Simulation summary

## WN (Pm-3m), migration of the lanthanum interstitial
PBEsol on r2SCAN geometries results
remark: not checked against measurements; a lower resting form isn't counted; a structure wasn't relaxed in its final electronic state; a lower path may be missing
activation energy for migration in three dimensions: 5.69 eV
solution energy at the highest saddle point, relative to bulk La: 8.91 eV

## OsAl (Pm-3m), vacancy-mediated lanthanum diffusion, starting from La_Os + V_Os, lowest-energy pair with La moved to the Al site
optB86b-vdW on r2SCAN geometries results
remark: not checked against measurements; an upper bound; activation energies built on it missed their lab check
activation energy for migration in three dimensions: 2.91 eV
energy of the highest solute–vacancy exchange transition state above the lowest-energy solute–vacancy pair: 0.96 eV

## Al (Fm-3m), aluminum vacancy hopping, host-atom diffusion
PBEsol on r2SCAN geometries results
remark: not checked against measurements
activation energy for migration in three dimensions: 0.64 eV

## ZrB2 (P6/mmm), vacancy-mediated vanadium diffusion, substituting for Zr, as a complex with a vacant Zr site
PBEsol on r2SCAN geometries results
remark: not checked against measurements; activation energies built on it missed their lab check
in-plane migration barrier, (001) plane: 5.80 eV
Em (3D), upper bound: 8.42 eV
energy of the highest solute–vacancy exchange transition state above the lowest-energy solute–vacancy pair: 5.38 eV

## diffusion of the O interstitial or interstitialcy along the Σ13 (31-40) twin boundary in WC-type TaN
GGA-PBEsol results
remark: not checked against measurements
migration energy barrier in the [0001] direction: 2.21 eV
migration energy barrier in the [5-720] direction: 6.55 eV
lowest-direction migration energy relative to bulk: -1.39 eV
migration barrier in the easiest direction minus the bulk's, plus the segregation energy: -5.04 eV

## Ta2C (P-3m1), migration of the beryllium interstitial
RPBE on r2SCAN geometries results
remark: not checked against measurements
in-plane migration barrier, (001) plane: 3.22 eV
Em (3D), upper bound: 4.31 eV
solution energy at the highest saddle point, relative to bulk Be: 4.92 eV

## Mo3Si (Pm-3n), migration of the palladium interstitial
r²SCAN results
remark: not checked against measurements
activation energy for migration in three dimensions: 1.37 eV
solution energy at the highest saddle point, relative to bulk Pd: 7.43 eV

## Ni2Al3 (P-3m1), vacancy-mediated beryllium diffusion, substituting for Ni, as a complex with a vacant Ni site
RPBE on r2SCAN geometries results
remark: not checked against measurements; the whole cell distorts, so it may depend on the cell's size; an upper bound; activation energies built on it missed their lab check
in-plane migration barrier, (001) plane: 2.33 eV
Em (3D), upper bound: 2.47 eV
energy of the highest solute–vacancy exchange transition state above the lowest-energy solute–vacancy pair: 2.05 eV

## Ti3SiC2 (P6_3/mmc), vacancy-mediated silver diffusion, substituting for Si, as a complex with a vacant Si site
RPBE on r2SCAN geometries results
remark: not checked against measurements; activation energies built on it missed their lab check
in-plane migration barrier, (001) plane: 0.70 eV
energy of the highest solute–vacancy exchange transition state above the lowest-energy solute–vacancy pair: 0.44 eV

## RhAl (Pm-3m), vacancy-mediated calcium diffusion, substituting for Rh, as a complex with a vacant Rh site
r²SCAN results
remark: not checked against measurements; an upper bound; activation energies built on it missed their lab check
activation energy for migration in three dimensions: 3.64 eV
energy of the highest solute–vacancy exchange transition state above the lowest-energy solute–vacancy pair: 1.86 eV

## Ta4N3 (I4/mmm), migration of the indium interstitial, vacancy-ordered rock-salt structure
r²SCAN results
remark: not checked against measurements; the ideal crystal is unstable in this method
in-plane migration barrier, (001) plane: 3.08 eV
Em (3D), upper bound: 3.42 eV
solution energy at the highest saddle point, relative to bulk In: 12.01 eV

## V2AlC (P6_3/mmc), vacancy-mediated lanthanum diffusion, substituting for Al, as a complex with a vacant Al site
r²SCAN results
remark: not checked against measurements; activation energies built on it missed their lab check
in-plane migration barrier, (001) plane: 1.54 eV
energy of the highest solute–vacancy exchange transition state above the lowest-energy solute–vacancy pair: 1.54 eV

## RuSi (Pm-3m), migration of the aluminum interstitial
PBEsol on r2SCAN geometries results
remark: not checked against measurements
activation energy for migration in three dimensions: 1.90 eV
solution energy at the highest saddle point, relative to bulk Al: 7.76 eV
ΔE (true interstitial − most stable form, on a host atom's site): 1.87 eV
interstitial migration energy Em along a path that never takes a substitutional site: 0.80 eV

## anatase TiO2, migration of the iron interstitial, path: the lowest for long-range travel, charge +3
r²SCAN results
remark: not checked against measurements
activation barrier for hopping: 0.78 eV
migration volume (positive if pressure raises the barrier): 0.6 Å^3

## Au (Fm-3m), vacancy-mediated cadmium diffusion, substituting for Au, as a complex with a vacant Au site
PBEsol on r2SCAN geometries results
remark: not checked against measurements
activation energy for migration in three dimensions: 0.64 eV
energy of the highest solute–vacancy exchange transition state above the lowest-energy solute–vacancy pair: 0.49 eV
vacancy–solute binding energy, positive for attraction: 0.02 eV

## AuAl2 (Fm-3m), vacancy-mediated cadmium diffusion, substituting for Al, as a complex with a vacant Al site
optB86b-vdW on r2SCAN geometries results
remark: not checked against measurements; activation energies built on it missed their lab check
activation energy for migration in three dimensions: 0.91 eV
energy of the highest solute–vacancy exchange transition state above the lowest-energy solute–vacancy pair: 0.62 eV